First-principles data

Sn2Ta2O7 [Fd-3m] was studied in r2SCAN+rVV10, where its bulk modulus equals 169 GPa. Within r²SCAN, MgBeSi2C3 [P6_3/mmc] is found to have a ΔEf of -0.1 eV atom⁻¹. Within r²SCAN, Ni3Ga3Al [I4_1/acd] is found to have a magnetic moment of 0.0 μB/atom. Within r²SCAN, CsMg4Sb2O6F7 [P312] is found to have a magnetic moment of 0.0 μB/atom.